Calculated properties

Formula; Case; Method; Result
zinc-blende cadmium sulfide; Sn incorporated on the Cd sublattice; HSE; "distance between Sn and its nearest neighbor S in the +2 charge state 2.44 angstrom; off-center distance of the Sn dopant, charge state +2 0.01 angstrom; distance between Sn and its nearest neighbor S in the 0 charge state 2.70 angstrom; off-center distance of the Sn dopant, charge state 0 0.22 angstrom"
galena (lead sulfide); Sn incorporated on the Pb sublattice; r²SCAN+rVV10; "distance between Sn and its nearest neighbor S in the +2 charge state 2.59 angstrom; off-center distance of the Sn dopant, charge state +2 0.01 angstrom"